Crystal  Symmetry  Case  Theory  Density of states within about 0.4 eV of the Fermi energy [states/eV per atom]
ThY  No. 123  -  optB88-vdW  1.460
Ti$_{4}$C$_{3}$N  No. 221  neutral N vacancy, 32 atoms per supercell  DFT (PBE)  0.262